With GGA-PBEsol, we obtain for the (110) surface of Hf2Zr3C2N3 in I4/mmm (9.2 Å film) a work function of 2.74 eV.
Calculations on neutral V_Hf (site 3 of 3) in Hf5Co4Pd in P4/mmm (simulation box of 40 atoms) with r²SCAN yield a density of states within about 0.4 eV of the Fermi level of 0.553 states/eV per atom, a spin polarisation near the Fermi level of 38.56 %, a net spin moment of the cell of 16.77 μB and a largest spin moment on one atom of 1.545 μB.
Calculations on Sr2PdO4 in Pbam with GGA-PBEsol yield an elastic Debye temperature of 397.5 K.
Calculations on a (100)-oriented surface of CaYSe2F in P4/nmm (film thickness 4.0 Å) with r²SCAN yield an electron affinity of 3.47 eV.
Calculations on Ni4Cu in C2/m with PET-OMat-S (machine-learned potential) yield a bulk modulus of 194 GPa.
With rev-vdW-DF2, we obtain for Mg2B in P-3m1 a density of states within about 0.4 eV of the Fermi level of 0.293 states/eV per atom.
Calculations on Ga_Pb (next to 6 S) in ordered PbS0.75Se0.25 in R-3m (1 of 16 replaced) with r²SCAN (remark: doubtful: the cells may differ in a second way, such as a distortion that only some of them made, so their differences needn't come from the stated change) yield a lattice constant a of 4.250 Å, a lattice constant c of 41.62 Å, a mean distance from the doped site to its 6 nearest neighbours of 2.894 Å and a change in volume per atom of -0.732 %.
Calculations on As_S (site 1 of 4) in In3GaSe2S2 in Pm (1 of 8 replaced) with r2SCAN+D3(BJ) yield a theoretical widest gap near the Fermi level of 0.719 eV and a theoretical gap between filled and empty levels of 0.000 eV.
Calculations on the (0001) surface of Mg3Au2Ag2 in R-3m (20.1 Å film) with HSE (remark: doubtful) yield a work function of 3.79 eV.
With GGA-PBEsol, we obtain for Se_S (site 1 of 3) in a sheet of FeNb2S6 (1 of 18 replaced) a density of states within about 0.4 eV of the Fermi level of 0.415 states/eV per atom, a spin polarisation near the Fermi level of -55.67 %, a net spin moment of the cell of 6.355 μB and a largest spin moment on one atom of 2.153 μB.
With rev-vdW-DF2, we obtain for 1T-TiTe2 a density of states within about 0.4 eV of the Fermi level of 0.551 states/eV per atom.
With r²SCAN, we obtain for BaSrW2O8 in I-4 a hole mass (harmonic mean over directions) of 2.702 m_e, a shear modulus (Hill average) of 30.13 GPa, a Young's modulus (Hill average) of 78.75 GPa, an energy of mixing from BaWO4 and SrWO4 in the I41/a structure of 9.604 meV/atom, a Poisson's ratio (Hill average) of 0.307 and a longitudinal speed of sound in a polycrystal of 4.141 km/s.